Simulation summary

According to GGA-PBE, ordered Ga$_{0.8}$Al$_{0.2}$P [R3m] has a harmonic mean of the directional hole effective masses of 0.225 m₀.

At the GFN1-xTB (tight binding) level, SiGe [C2/m] (-0.75% biaxial strain in the (100) plane) shows a harmonic mean of the directional hole effective masses of 0.175 m₀, an E$_{strain}$ of 1.239 meV per atom and a mean in-plane stress (negative in compression) of -1.156 GPa.

According to PBE+D3(BJ), ordered Mg$_{0.25}$Zn$_{0.75}$O [Amm2] (ε$_{biax}$ = -1.2% in the (010) plane) has a harmonic mean of the directional hole effective masses of 0.671 m₀, an E$_{strain}$ of 2.329 meV per atom and a mean in-plane stress (negative in compression) of -2.361 GPa.

In experiments on CdTe (F-43m), the shear modulus is 14.2 GPa and the Young's modulus is 38.4 GPa. In experiments on CdTe (zincblende, F-43m), the hole mass is 0.63 m_e (300 K). At the GGA-PBE level, wurtzite CdTe [P6$_3$mc] shows a harmonic mean of the directional hole effective masses of 0.173 m₀, a Hill shear modulus of 12.92 GPa, a modulus of elasticity (Hill average) of 34.52 GPa, an elastic modulus C$_{11}$ of 53.14 GPa and an elastic modulus C$_{12}$ of 28.25 GPa.

According to GGA-PBE, B6N5P [R3] (-1.2% biaxial strain in the (0001) plane) has a harmonic mean of the directional hole effective masses of 0.782 m₀.

According to DFT-LDA, Al$_2$B$_2$N$_3$P [Pmm2] (at 2 gigapascals) has a harmonic mean of the directional hole effective masses of 0.837 m₀.

At the PBE+D4 level, cubic Cs2LiSbI6 [Fm-3m] (-1.5% biaxial strain parallel to (001)) (remark: doubtful) shows a harmonic mean of the directional hole effective masses of 0.839 m₀.

At the r²SCAN level, Sr$_2$HfSnO$_6$ [P4/m] shows a harmonic mean of the directional hole effective masses of 1.138 m₀.

According to GGA-PBE, ordered Sn$_{0.5}$Si$_{0.5}$O$_2$ [C2] (+3% [001] uniaxial strain) (remark: doubtful) has a harmonic mean of the directional hole effective masses of 6.022 m₀.

According to GGA-PBE, HfSi3O8 [C2] (-1.6% uniaxial strain along [001]) (remark: doubtful) has a harmonic mean of the directional hole effective masses of 2.362 m₀.

According to DFT-LDA, BiAlO$_3$ [R3m] (ε$_{biax}$ = +1.5% in the (0001) plane) has a harmonic mean of the directional hole effective masses of 1.387 m₀, an E$_{strain}$ of 6.361 meV per atom and a mean in-plane stress (negative in compression) of 6.119 GPa.

According to r²SCAN, Ag$_3$VO$_4$ [C2/c] has a harmonic mean of the directional hole effective masses of 1.261 m₀.

According to r²SCAN, a free-standing 2D crystal of ordered GaSe$_{0.5}$S$_{0.5}$ (strained +1% along both in-plane axes) (remark: doubtful) has a harmonic mean of the directional hole effective masses of 2.741 m₀.

According to r²SCAN, InAlB$_2$N$_4$ [Pm] has a harmonic mean of the directional hole effective masses of 0.636 m₀.

According to r²SCAN, ZrSi$_4$GeN$_8$ [I-4] (ε$_{biax}$ = +0.8% in the (001) plane) (remark: doubtful) has a harmonic mean of the directional hole effective masses of 2.386 m₀.

According to revTPSS, a sheet of WMoO6 (+1% uniaxial strain along a shortest lattice vector) has a harmonic mean of the directional hole effective masses of 1.186 m₀.